Computed values

When an adlayer of PhEt on Ru(10-11) (0.93 nm² cell, PhEt: ethylbenzene) is calculated with r2SCAN+rVV10//rev-vdW-DF2 (remark: not checked against measurements), the mean adsorption energy per adsorbate (negative if bound) (1.1 per nm²) is -3.25 eV, the mean adsorption energy per adsorbate (negative if bound) (2.2 per nm²) is -2.74 eV and the mean adsorption energy per adsorbate (negative if bound) (3.2 per nm²) is -1.94 eV.

We ran rev-vdW-DF2 on the CH$_3$ adlayer on the Si-terminated (10-11) surface of hexagonal MoSi$_2$ (1.07 nm² surface supercell) (remark: not checked against measurements; the surface itself rearranges) and found that its mean adsorption energy per adsorbate (negative if bound) (8.4 per nm²) is -2.22 eV, its mean adsorption energy per adsorbate (negative if bound) (9.4 per nm²) is -2.13 eV and its mean adsorption energy per adsorbate (negative if bound) (11.2 per nm²) is -1.92 eV.

We ran r2SCAN+rVV10//rev-vdW-DF2 on a layer of CH$_3$ adsorbed on the silicon-terminated (021) face of ZrSi$_2$ (indexed with c < a < b) (0.92 nm² surface supercell) (remark: not checked against measurements; the surface itself rearranges; may be far too high, as forms that rebuild the surface were set aside) and found that its mean adsorption energy per adsorbate (negative if bound) (9.8 per nm²) is -1.99 eV and its mean adsorption energy per adsorbate (negative if bound) (10.9 per nm²) is -1.85 eV.

We ran rev-vdW-DF2 on CH$_2$CHCHCH$_2$/Mo(110) (1.12 nm² surface supercell) (remark: a forced packing, past saturation) and found that its mean adsorption energy per adsorbate (negative if bound) (4.5 per nm²) is -1.67 eV.

When an adlayer of tmeda on Al/Co-terminated CoAl(110) (0.91 nm² cell, tmeda: tetramethylethylenediamine) is calculated with r2SCAN+rVV10//rev-vdW-DF2 (remark: not checked against measurements; the slab's lower magnetic state isn't used), the mean adsorption energy per adsorbate (negative if bound) (1.1 per nm²) is -1.45 eV and the mean adsorption energy per adsorbate (negative if bound) (2.2 per nm²) is -0.99 eV.

We ran optB88-vdW//rev-vdW-DF2 on an adlayer of CH3 on W(110) (1.14 nm² cell) (remark: lies above a mixture of thinner and denser layers in rev-vdW-DF2) and found that its mean adsorption energy per adsorbate (negative if bound) (11.4 per nm²) is -1.76 eV.

When C$_2$H$_4$/Rh(211) (1.07 nm² surface supercell) is calculated with r2SCAN+rVV10//rev-vdW-DF2 (remark: the slab's lower magnetic state isn't used), the mean adsorption energy per adsorbate (negative if bound) (0.9 per nm²) is -1.88 eV, the mean adsorption energy per adsorbate (negative if bound) (1.9 per nm²) is -1.83 eV, the mean adsorption energy per adsorbate (negative if bound) (2.8 per nm²) is -1.83 eV, the mean adsorption energy per adsorbate (negative if bound) (3.7 per nm²) is -1.66 eV, the mean adsorption energy per adsorbate (negative if bound) (4.7 per nm²) is -1.55 eV and the mean adsorption energy per adsorbate (negative if bound) (5.6 per nm²) is -1.47 eV.

We ran rev-vdW-DF2 on an adlayer of tmeda on Co/Si-terminated CoSi2(110) (1.62 nm² cell, tmeda: tetramethylethylenediamine) (remark: not checked against measurements) and found that its mean adsorption energy per adsorbate (negative if bound) (0.6 per nm²) is -1.50 eV, its mean adsorption energy per adsorbate (negative if bound) (1.2 per nm²) is -1.36 eV, its mean adsorption energy per adsorbate (negative if bound) (1.9 per nm²) is -1.14 eV and its mean adsorption energy per adsorbate (negative if bound) (2.5 per nm²) is -1.03 eV.

We ran rev-vdW-DF2 on an adlayer of chd on Ir(111) (1.61 nm² cell, chd: 1,3-cyclohexadiene) (remark: not checked against measurements; at best metastable in rev-vdW-DF2; a forced packing, past saturation) and found that its mean adsorption energy per adsorbate (negative if bound) (4.3 per nm²) is -0.90 eV and its mean adsorption energy per adsorbate (negative if bound) (5.6 per nm²) is 0.31 eV.

When Zn/Ni(111) adlayer system with atomic Zn (0.85 nm² surface supercell) is calculated with r2SCAN+rVV10//rev-vdW-DF2 (remark: not checked against measurements), the mean adsorption energy per adsorbate (negative if bound) (1.2 per nm²) is -1.83 eV, the mean adsorption energy per adsorbate (negative if bound) (11.8 per nm²) is -2.18 eV, the mean adsorption energy per adsorbate (negative if bound) (14.2 per nm²) is -2.20 eV, the mean adsorption energy per adsorbate (negative if bound) (16.5 per nm²) is -2.22 eV and the mean adsorption energy per adsorbate (negative if bound) (18.9 per nm²) is -2.24 eV.

When Si-terminated Mo$_5$Si$_3$(110) with an adlayer of PF$_3$ (1.01 nm² surface supercell) is calculated with optB88-vdW//rev-vdW-DF2 (remark: not checked against measurements; at best metastable in rev-vdW-DF2), the mean adsorption energy per adsorbate (negative if bound) (5.0 per nm²) is -0.79 eV.

We ran optB88-vdW//rev-vdW-DF2 on NH$_3$/Pt(111) (1.29 nm² surface supercell) and found that its mean adsorption energy per adsorbate (negative if bound) (0.8 per nm²) is -1.17 eV, its mean adsorption energy per adsorbate (negative if bound) (3.1 per nm²) is -0.91 eV and its mean adsorption energy per adsorbate (negative if bound) (4.7 per nm²) is -0.71 eV.